Q: What does r2SCAN give for NiAuZn6 in C2/m?
A: The absorption of a small sphere in water (400 to 700 nm) is 12 μm²/μm³ and the absorption of a small sphere in water (700 to 1350 nm) is 3.8 μm²/μm³.

Q: What does r2SCAN+rVV10 give for GdI4 in C2/m?
A: The mean Bader charge (Gd) is 1.87 e and the mean Bader charge (I) is -0.47 e.